According to harmonic transition-state theory on r2SCAN+rVV10//rev-vdW-DF2, the H2* + F* -> HF* + H* step on the Mo(111) slab (remark: the same calculation in rev-vdW-DF2 missed its lab check on barriers; only an estimate, as no saddle converged) has a log10 of the forward reaction rate per site in s⁻¹ at unit coverages and 200 °C of 6.8, a log10 of the forward reaction rate per site in s⁻¹ at unit coverages and 300 °C of 7.9, a log10 of the forward reaction rate per site in s⁻¹ at unit coverages and 400 °C of 8.7 and a log10(k_rev/s⁻¹) at 300 °C, per site at unit coverages of 12.7.
According to rev-vdW-DF2, SiMe3(NHSiMe3) adsorbed on bare RuAl(110) (undissociated, 1.00 molecules/nm²) (remark: at best metastable, as a reacted form is lower in r2SCAN+rVV10) has a shortest H(adsorbate)-Ru(surface) bond length of 2.04 angstrom.
At the transition-state theory on PBE0-D3(BJ) level, the gas-phase reaction Sn(OEt)4 + H2O → Sn(OH)(OEt)3 + EtOH (remark: not checked against measurements; the saddle lies below the separated products; the reactants first form a complex; the barrier from the reactants' complex may be much higher) shows a log10 of the rate per molecule in s⁻¹ at a co-reactant partial pressure of 100 Pa and 200 °C of 3.3, a log10 of the rate per molecule in s⁻¹ at a co-reactant partial pressure of 100 Pa and 300 °C of 3.0 and a log10 of the rate per molecule in s⁻¹ at a co-reactant partial pressure of 100 Pa and 400 °C of 2.9.
According to hybrid DFT (HSE06), substitutional P on the Si site adjacent to a N monovacancy (PSi–VN) in beta-trisilicon tetranitride (charge +1, spin 1/2, on the N site with 3 Si at a mean 1.74 Å, about C1 symmetry, nucleus: N with 3 Si at 1.72 to 1.74 Å, 4.48 Å from the atom with the most spin) (remark: this charge is never the stable one) has a ¹⁴N HFC principal value Aii (lowest in magnitude) of 10.7 MHz, a nitrogen-14 hyperfine interaction tensor eigenvalue with the middle absolute value of 10.8 MHz, a ¹⁴N hyperfine A-tensor eigenvalue with the largest absolute value of 20.5 MHz and a core contribution to A_iso(¹⁴N) of -2.95 MHz.
According to DFT (r2SCAN), an interstitial C atom at the Ru(0001)/CoSi2(111) coincidence interface with Si termination on the CoSi2 side (interfacial solute density of one atom per 0.86 nm², 7:13 surface cells in coincidence at 5.2°, ruthenium layer strained by 2% and 2%) (remark: this method missed its lab check; an idealized interface, with no sites tried inside the Ru; the conductor would break within itself first) has a change in Griffith work of interfacial separation per solute atom (Rice-Wang, negative if embrittling), solute on the ruthenium fracture surface of -0.63 eV and a solute-induced change in work of separation, with the solute on the Ru side after fracture of -0.12 J/m^2.
According to hybrid DFT (HSE06), C on N's site next to a vacancy of N in wurtzite AlN (space group P63mc) (charge -1, spin 1/2, about Cs symmetry, nucleus: N with 4 Al at 1.86 to 1.91 Å, 1.9 Å from the atom with the most spin, mean of 2 alike) has a ¹⁴N isotropic hyperfine coupling constant of 14.4 MHz, a nitrogen-14 anisotropic hyperfine parameter (A∥ − a)/2 of 1.45 MHz, a Voronoi spin population of the atom of 0.035 electrons, a local s-channel spin population (PAW-sphere projection) of 0.005 electrons and a p-projected spin magnetization within the atom's PAW sphere of 0.018 electrons.
At the B2GP-PLYP-D3(BJ)//ωB97X-D3(BJ) level, Zr(NH2)(g) + e⁻ → Zr(g) + NH2⁻(g) (remark: not checked against measurements; a ground state's spin is unsure; spin-contaminated; an atom's spin-orbit lowering may be too small) shows a thermodynamic energy threshold E_thr at 0 K of 3.28 eV.
At the r2SCAN+rVV10//rev-vdW-DF2 level, the reaction Ni(iPr-dad)2(g) + 2 SiH2I2(g) → NiSi2(s) + 2 CH3C(CH2)NH2(g) + 2 CH2CNH(g) + 3 C2H4(g) + 4 HI(g) (iPr-dad: 1,4-diisopropyl-1,4-diazabutadiene) (remark: this method missed its lab check, putting depositions too far uphill) shows a ΔE_elec of reaction of 8.18 eV, a ΔrG at 200 °C, pi = 1 bar for every gas of 1.19 eV, a ΔrG at 300 °C, pi = 1 bar for every gas of -0.12 eV and a ΔrG at 400 °C, pi = 1 bar for every gas of -1.41 eV.
According to optB88-vdW//rev-vdW-DF2, the reaction cyclo[CCCHCHCH]* → CHCHCCCH* on Co/Si-terminated CoSi(100) precovered with 16.2 Si per nm² (simulation cell of 1.17 nm² in the surface plane) (remark: the same calculation in rev-vdW-DF2 missed its lab check on clean surfaces' barriers; the surface itself rearranges; the layer rearranges into a lower form than its reference; an adsorbed state may be short-lived; the barrier may be far too high, as the path may not begin at the reactant's lowest pose; the layer is metastable) has a reverse activation barrier from the adsorbed product of 1.76 eV.
At the ωB97X-D3(BJ) level, gaseous SiF3(OAc)⁺ (doublet, cation of: (acetato)trifluorosilane) shows a Si partial atomic charge (Hirshfeld) of 0.77 e, a per-atom F Hirshfeld charge of -0.14 e, a Hirshfeld charge on the acetato ligand of 0.63 e, a Hirshfeld spin on Si of 0.01, an unpaired spin population on each fluorine from Hirshfeld analysis of 0.00 and a Hirshfeld spin population on the acetato ligand of 0.99.
At the DFT (r2SCAN) level, an O atom (bonded to 2 In and 1 Ga; 2.80 Å from the defect) at an O vacancy holding one H (charge -1; as H on metal; the missing O was bonded to 4 In; nearest metals In at 2.0 Å, In at 2.1 Å, In at 2.2 Å, In at 2.8 Å and Ga at 3.3 Å) in amorphous In-Ga oxide (In:Ga = 1:2) (remark: not checked against measurements; a learned potential made the glass; metals trap two of the electrons, and in HSE06 such forms are almost never as stable as charge +1; without the cell's charged background, about 0.2 eV higher per unit of positive charge; with the core hole its sign may differ) shows an initial-state oxygen 1s core-electron binding energy minus its mean value in the film without defects of 0.12 eV and an initial-state contribution to the O 1s binding energy shift, referenced to the same atom with no defect present of 0.14 eV.
At the PBE0-D3(BJ)//ωB97X-D3(BJ) level, the product complex that precedes separation into Al(CH3)2F and Si(CH3)(OSiH3)3 in the vapor-phase Al(CH3)3 + SiF(OSiH3)3 reaction (singlet; second reactant: a molecular model of a fluoride; surface modeled: silica) (remark: not checked against measurements) shows a ΔH(298 K) relative to separated reactants of -142.5 kJ mol⁻¹.
According to r2SCAN+rVV10, the etch step NF3(g) → F (on 2 Hf) + NF2 (on 1 Hf) (NF3 breaking its N-F bond) on adsorbate-free m-HfO2(001) (lateral cell area of 1.06 nm²) (remark: the surface is metastable, as it has a lower form) has a Bader atomic charge of the reacting hafnium atom in the transition-state structure of 2.69 e, a Bader atomic charge of the reacting oxygen atom in the transition-state structure of -1.32 e, a Bader atomic charge of the reacting nitrogen atom in the transition-state structure of 0.87 e and a Bader atomic charge of the reacting fluorine atom in the transition-state structure of -0.55 e.
At the DFT-PBEsol level, orthorhombic Pca2₁ Hf0.5Zr0.5O2 ((101) film, -1% biaxial strain, one Hf16Zr16O64 SQS) (remark: not checked against measurements) shows an average clamped static dielectric constant of 23.5, a clamped out-of-plane dielectric constant of the film (static) of 23.2, an ε∞ (mean) of 5.33, a static dielectric constant along the long a axis at fixed strain of 20.9, a static dielectric constant along b at fixed strain of 25.3 and a static relative permittivity εr along the polar c-axis at constant strain of 24.2.
According to transition-state theory on optB88-vdW//r2SCAN+rVV10, the reaction O-H* + TiCl4 → O-TiCl3* + HCl on amorphous Al2O3 with 7.2 OH/nm² (cell footprint 1.11 nm², gas pressure set to 10 Pa) (remark: r2SCAN+rVV10 missed its lab check on sticking probabilities; one patch of a glass that a learned potential made; other bonds change too; the slab has a lower form; with estimated vibrations) has an Arrhenius activation energy at 250 °C, relative to the adsorbed state of 0.57 eV, a log10 k_fwd (k_fwd in s⁻¹, adsorbed reactant) at 250 °C of 6.6, a decadic logarithm of the reverse reaction rate constant, k in s⁻¹, at 250 °C of 8.3 and a log10 of the fraction of impinging molecules that react at 250 °C of 0.0.
At the ωB97M-V//ωB97X-D3(BJ) level, the gas-phase DEA channel CF3COOH + e⁻ → CF3CO + OH⁻ (parent molecule: trifluoroacetic acid) (remark: not checked against measurements) shows a thermodynamic energy threshold E_thr at 0 K of 2.97 eV.
According to r2SCAN (VASP), boron interstitial at an intrinsic-type stacking fault with (111) fault plane in Ag (elemental silver) (space group #225) has a net atomic charge of B from Bader analysis, lowest-energy site in the fault of 0.0 e, a minimum B–Ag separation for the most stable site within the fault of 2.182 angstrom, a Bader charge on B in the bulk-like region far from the fault of 0.0 e, a shortest B–Ag bond length far from the fault of 2.181 angstrom and a relaxation volume at a bulk-like site far from the fault plane of 11.1 Å3.
According to HSE06 ΔSCF on HSE06+D3(BJ) geometries, a Hf atom (bonded to 6 O at 1.96 to 2.34 Å; 2.2 Å into the amorphous HfO2 from the interface) in a stack of amorphous HfO2 on monolayer WS2 (remark: atoms' shifts narrowly missed their lab check; one small model of the interface; the frozen core made Hf's shifts 21% too large in test molecules) has a Hf 4f core-electron binding energy shift (ΔCEBE), with the a-HfO2 interior average set to zero of -0.23 eV.
According to DD-RSH-CAM, Sb on Cd's site in wurtzite CdS (space group P63mc) (remark: a further charge may be stable) has a maximum stable charge state, q_max of 3 e and a lowest stable charge state of 0.00 e.
At the hybrid DFT (HSE06) level, the polar o-phase of ZrO2 (Pca2_1) with Ge substituting 3.12% of the cations and 3.12% of the O sites left vacant without charge compensation (stress-free, one Zr31GeO62 SQS, monodomain, 1 = long axis, 3 = polarization direction with fluorite as the nonpolar reference) (remark: not checked against measurements) shows a piezoelectric modulus d33 of -1.5 pm/V, a piezoelectric modulus d31 of -4.2 pm/V, a piezoelectric modulus d32 of -3.3 pm/V, a piezoelectric modulus d15 of -3.9 pm/V, a piezoelectric modulus d24 of 7.6 pm/V and a d33,f with in-plane substrate clamping, along c of -3.69 pm/V.
At the HSE06 on r2SCAN geometries level, an H atom (nearest O at 0.989 and 2.92 Å; its O has Ga at 1.90 Å (which has 5 O), Ga at 1.96 Å (4 O)) at an O vacancy holding two H (charge +1; as one H on metal and a hydroxyl; the missing O was bonded to 3 Ga; nearest metals Ga at 1.8 Å, Ga at 1.9 Å, Ga at 2.3 Å, Zn at 2.8 Å and Ga at 3.0 Å) in amorphous GaZnO_x (Ga/Zn = 5/1) (remark: a learned potential made the glass; this form is never the stable one in HSE06) shows a l = 0 component of the spin population in the atom's PAW augmentation sphere of -0.002 electrons.
According to PBE0-D3(BJ) on r2SCAN+rVV10 geometries, the reaction Si-CH3 + H2 → Si-H + CH4 of one molecule with one Si-CH3 bond in carbon-doped oxide (SiCOH) with one CH3 for every three Si (amorphous Si30C10O55H30 model) (one representative site, d(Si–C) = 1.83 Å, attacked Si bound to 3 O + 1 C, leaving C to 3 H + 1 Si, ∠Si–C–X = 109°, 111°, 113°) (remark: not checked against measurements; the glass is a bond-switching model) has an encounter complex energy relative to the infinitely separated molecule and glass of -0.10 eV.
At the HSE06-D3//r2SCAN+rVV10 level, AlMe3 adsorbed on bare α-MoO3(010) (undissociated, 0.77 molecules/nm²) (remark: not checked against measurements; the gap nearly closes, so it's sensitive to the cell and method; counts from the monomer, though the vapour can be largely dimers; at best metastable, as a reacted form is lower in r2SCAN+rVV10) shows an electronic adsorption energy ΔE_ads, exothermic negative of -0.68 eV.
At the r2SCAN+rVV10 level, one H2 molecule in H-free amorphous silicon oxycarbide with 9 at.% C (Si42C10O64 model) (static, min.-energy site, 1 cell, d(center–nearest atom) = 3.05 Å in pristine glass, min. contact d(H···O) = 2.75 Å) (remark: the glass is a bond-switching model) shows a highest harmonic frequency of the guest (host atoms fixed) of 4350 1/cm, a 2nd highest harmonic vibrational wavenumber of the guest in the rigid glass of 230 1/cm, a 3rd highest harmonic frequency of the guest (host atoms fixed) of 200 1/cm, an ω_harm of the guest (4th highest mode, fixed host) of 170 1/cm and an ω_harm of the guest (5th highest mode, fixed host) of 140 1/cm.